Simulation summary

Formula  Symmetry  Functional  Result
BaOs2P2  I4/mmm  hybrid DFT (HSE06)  theoretical band gap 0.00 eV
lithium nickel manganese oxide (LiNi₂MnO₄)  P1  r2SCAN+U  net magnetic moment 0.75 μB/atom
Hg2PBrCl  C2/m  DFT (r2SCAN)  net magnetic moment 0.00 μB/atom
BaZn(CN)4  P2/c  DFT (r2SCAN)  net magnetic moment 0.00 μB/atom
Na2Nb3B10  P6/mmm  DFT-PBE  density 4.70 g/cm³; energy above competing phases 8 meV/atom; cohesive energy 6.16 eV/atom; states at Fermi level 0.15 per eV per atom
LiAuI2  P4222  r2SCAN+rVV10  formation energy -0.65 eV/atom
Yb-Pt compound YbPt  Cmcm  DFT (r2SCAN)  largest atomic moment 0.38 μB; magnetisation 0.00 T; size of the spin polarisation at Fermi level 0.0 %; lead of parallel spins over the best other order 0.0 meV per magnetic atom
LiUSb2  P4/nmm  r2SCAN+rVV10  largest atomic moment 2.60 μB; size of the spin polarisation at Fermi level 76 %